DFT results

Task: estimate the HSE06+D3(BJ) result for Ga7AlS8 (space group P3m1).
Answer: me* 0.65 m0

Q: What does r2SCAN+rVV10+SOC give for CdGe2Br6 (space group #12)?
A: The me* is 0.50 m0.

Task: estimate the hybrid DFT (HSE06) result for BaSr4N2Se2 (space group #12).
Answer: me* 0.28 m0

Task: estimate the GFN1-xTB (tight binding) result for PbSi7C8 (space group #160).
Answer: me* 0.64 m0

Task: estimate the DFT (r2SCAN) result for Ba3HfTi2O9 (space group P-3m1).
Answer: me* 0.70 m0

Task: estimate the WC result for Sr2CaSnTe2Se2 (space group P2/m) (remark: doubtful).
Answer: me* 0.36 m0

Task: estimate the DFT (r2SCAN) result for Rb2AuCl (space group #123) (remark: doubtful).
Answer: me* 0.42 m0

Task: estimate the DFT (PBEsol) result for In2Al2Sb3As (space group #115).
Answer: me* 0.03 m0

Q: What does DFT (PBEsol) give for Al5PAs3Sb (space group R3m)?
A: The me* is 0.33 m0.

Task: estimate the TASK result for BeMg2CdTe4 (space group #111).
Answer: me* 0.24 m0

Q: What does r2SCAN+D3(BJ) give for MgCd2HgSe4 (space group #38)?
A: The me* is 0.09 m0.

Q: What does DFT (r2SCAN) give for TlInRuH6 (space group #149)?
A: The me* is 0.53 m0.

Task: estimate the DFT (r2SCAN) result for In3Al2P2As3 (space group #160).
Answer: me* 0.09 m0

Q: What does SCAN+rVV10 give for CsInH4 (space group F-43m)?
A: The me* is 0.71 m0.

Q: What does DFT (PBEsol) give for BeAg2I3Br (space group #8)?
A: The me* is 0.24 m0.

Q: What does mBEEF give for NaBeAs (space group #129) (remark: doubtful)?
A: The me* is 0.38 m0.

Q: What does r2SCAN+D3(BJ) give for AsSeCl (space group #12)?
A: The me* is 0.56 m0.

Task: estimate the DFT (r2SCAN) result for RbCsPtC2 (space group #156).
Answer: me* 0.34 m0

Q: What does DFT (r2SCAN) give for BaLaAuS3 (space group #63)?
A: The me* is 1.17 m0.

Task: estimate the mBJ result for In2SnTeO8 (space group #65).
Answer: me* 0.31 m0

Q: What does DFT (PBEsol) give for Cs2PtF4Cl2 (space group #139)?
A: The me* is 0.98 m0.

Task: estimate the PBEsol+U+SOC result for β-Co2As2O7.
Answer: me* 0.34 m0

Q: What does MVS give for Mg2HgZn2Te5 (space group #160)?
A: The me* is 0.18 m0.

Task: estimate the DFT (LDA) result for NaKH2 (space group #160).
Answer: me* 0.46 m0

Q: What does DFT (PBEsol) give for K2Mg2AsP (space group #11) (superlattice with 2/2 periodicity)?
A: The me* is 0.17 m0.

Task: estimate the DFT (r2SCAN) result for LuScTa2O8 (space group #119).
Answer: me* 1.22 m0

Task: estimate the hybrid DFT (HSE06) result for NaBaScWO6 (space group #216) (remark: doubtful).
Answer: me* 0.61 m0

Task: estimate the SCAN+rVV10 result for Ba2Ag2Bi2SeS5 (space group Pm).
Answer: me* 0.35 m0

Q: What does DFT (PBEsol) give for In2Al3As4Sb (space group #160) (remark: doubtful: the gap is so narrow that the bands may be inverted)?
A: The me* is 0.04 m0.

Task: estimate the r2SCAN+rVV10 result for Hf2ZrNi4Sb4 (space group #121).
Answer: me* 1.25 m0

Task: estimate the DFT (r2SCAN) result for AgNa2LaI6 (space group #146) (remark: doubtful: two programs disagree under PBEsol).
Answer: me* 1.62 m0

Task: estimate the hybrid DFT (HSE06) result for Al4GaNAs4 (space group I-4) (remark: doubtful).
Answer: me* 0.30 m0